DFT results

crystal; method; maximum distance from Ti to its first-shell neighbors [Å]
ZrGa2-type TiAl2; r2SCAN; 2.990